DFT results

| Crystal | Space group | Theory | Result |
|---|---|---|---|
| InPt6La2B | R-3m | DFT-r2SCAN | number of electrons in occupied 5d states per La atom 2.0; mean energy of the filled lanthanum 5d states measured from the Fermi level -3.30 eV; number of electrons in occupied 4f states per La atom 0.2; mean energy of the filled lanthanum 4f states measured from the Fermi level -2.78 eV; number of electrons in occupied 5d states per Pt atom 8.9; mean energy of the filled platinum 5d states measured from the Fermi level -3.65 eV |
| Ca6Co3FeO12 | C2 | r²SCAN+U | magnetization M 0.00 μB per atom |
| RbBeScSe3 | Cmcm | r²SCAN+rVV10 | energy above the convex hull 0.0 meV/atom; E_coh 4.41 eV/atom; crystallographic density D_x 4.21 g cm⁻³ |
| Nd2CoS2O14Te2 | P-1 | r²SCAN+U | effective mass m_n* for electrons 3° away from the a axis 6.5 m0 |